Computed values

With r2SCAN, we obtain for LaMg2Ni9(11-26) (space group R-3m, rhombohedral) a work function of 3.82 eV.
Calculations on B2F4(11-1) (space group P21/c, monoclinic) with r2SCAN+rVV10 yield a surface energy of 0.14 J/m2.
Calculations on ScZr3N4 (space group Cmmm) with r2SCAN yield a density of 6.55 g/cm³, an energy above competing phases of 8 meV/atom, a cohesive energy of 7.05 eV/atom and a states at Fermi level of 0.28 per eV per atom.
Calculations on GeV5 (space group Cmmm, orthorhombic) with r2SCAN yield a ratio of the second-greatest to the greatest of the three principal plasma energies of 0.81, a share of sunlight that a flat surface absorbs of 40 %, a transmittance of daylight through a film 10 nm thick of 21 %, a plasmonic quality −ε1/ε2 at 633 nm of 0.00, a reflectance at 633 nm of 54 % and a contrast of the reflectance between polarisations at 633 nm of 4 points.
Calculations on the (010) surface of SrMg3GeN4 (space group Cm) with r2SCAN yield a surface energy of 1.55 J/m2.
Calculations on Pd4SnSb3 (space group Imm2) with r2SCAN yield a shear modulus of 35 GPa and a Young's modulus of 95 GPa.
Calculations on Li2BaSnTe4 (space group I-42m) with LDA yield a volume of 31.1 Å³/atom.
With r2SCAN+rVV10, we obtain for Bi2SbSe4 (space group C2/m, monoclinic) a plasma frequency along a of 2.04 eV, a plasma frequency along b of 3.14 eV, a plasma frequency along c of 2.09 eV and a highest plasma frequency of any direction of 3.14 eV.
Calculations on the (110) surface of W2OsB2 (space group Pnnm) with r2SCAN yield a surface energy of 2.99 J/m2.
Calculations on the (10-2) surface of Mo5Cr11 (space group Pm) (no spin) with LDA yield a surface energy of 3.53 J/m2.
With r2SCAN+rVV10, we obtain for the (10-1) surface of BaSn2S3 (space group P21/m) a surface energy of 0.41 J/m2.
Calculations on AgGaTe3Zn (space group C2221, orthorhombic) (bands: hse06, direction: fastest, kelvin: 300, field: 20, length: 50, height: 0.75) with ensemble Monte Carlo (on r2SCAN's valleys corrected by HSE06, with an input set by hand) (remark: with an input chosen by hand) yield a mean velocity of electrons over their first 50 nm at 20 kV/cm of 1.66 10⁷ cm/s and an electron mobility along the field by Monte Carlo of 2100 cm²/(V s).
Calculations on AgInSeTe (space group I212121, orthorhombic) (temperature: 600, bands: hse06, doping: 19) with Boltzmann transport at a constant relaxation time (r2SCAN's bands fitted to HSE06's, with spin-orbit coupling) yield a Seebeck coefficient with 10¹⁹ holes per cm³ at 600 K from the bands alone of 379 μV/K, a conductivity mass with 10¹⁹ holes per cm³ at 600 K of 0.69 mₑ, a complexity factor with 10¹⁹ holes per cm³ at 600 K of 1.6, a peak power factor with holes at 600 K for 10 fs of 17.3 μW/(cm K²), a peak power factor with holes at 600 K for 10 fs along the best axis of 19.1 μW/(cm K²) and a ratio of the best axis's peak power factor with holes at 600 K to the worst axis's at that doping of 1.2.
Calculations on CdCsNdTe3 (space group Cmcm, orthorhombic) with HSE06 (remark: 4f levels left out) yield a theoretical band gap of 2.23 eV.
Calculations on Co4PrTh(111) (space group Pmmm, orthorhombic) with r2SCAN yield a work function of 3.50 eV.
Calculations on GeSb4Se7 (space group P-3m1, trigonal) with r2SCAN+rVV10 yield an energy of formation of -0.26 eV/atom.
Calculations on AlGeTe3 (space group R-3, rhombohedral) with r2SCAN+D4 yield an energy of formation of -0.30 eV/atom.
Calculations on BCaO4Y (space group Pnma, orthorhombic) with strained cells' levels (r2SCAN, without spin-orbit coupling) yield an electrons' deformation potential of 2.7 eV.
Calculations on MgBeSi2Sb4 (space group I-4) with r2SCAN yield a lattice thermal conductivity along a at 300 K by the Boltzmann equation in r2SCAN of 23.07 W/(m K), a lattice thermal conductivity along b at 300 K by the Boltzmann equation in r2SCAN of 23.07 W/(m K), a lattice thermal conductivity along c at 300 K by the Boltzmann equation in r2SCAN of 21.07 W/(m K), a free path beyond which half of the heat is carried at 300 K by the Boltzmann equation in r2SCAN of 238.8 nm, a mean lattice thermal conductivity with one isotope of each element at 300 K by the Boltzmann equation in r2SCAN of 23.03 W/(m K) and a share of the heat-carrying phonons' scattering that is by four-phonon collisions at 300 K by the Boltzmann equation in r2SCAN of 14.0 %.
Calculations on PdRhSn (space group Pnma, orthorhombic) with r2SCAN yield an energy of formation of -0.46 eV/atom.
Calculations on Cd2MgSe4Zn (space group I-4, tetragonal) with r2SCAN yield a volume of 26.5 Å³/atom.
Calculations on Ga2GeSe (space group P-4m2, tetragonal) with r2SCAN+rVV10 yield a net moment of 0.00 μB/atom.
With r2SCAN, we obtain for OSeZr(110) (space group P213, cubic) an ionization energy of 6.42 eV.
With r2SCAN+rVV10, we obtain for ZrGeTe3 (space group Pnma) a shear modulus of 14 GPa and a Young's modulus of 35 GPa.